Simulation summary

gamma-C2S / r2SCAN+U / shear elastic modulus 53 GPa / Young's modulus 135 GPa; vs measured: Ca2SiO4 (phase not stated): Young's modulus = 140 GPa
Y3Ni6Al2 [Im-3m] / r²SCAN / shear elastic modulus 56 GPa / Young's modulus 144 GPa
La4Nb3VO16 [P-4] / r2SCAN+rVV10 / shear elastic modulus 27 GPa / Young's modulus 77 GPa
AgFeV2O7 [P-1] / r²SCAN / shear elastic modulus 36 GPa / Young's modulus 96 GPa